{"compound": "W9Ge6Si11Sb", "space_group": "Cm", "method": "rev-vdW-DF2", "density of states within about 0.4 eV of the Fermi level [states/eV per atom]": 0.218}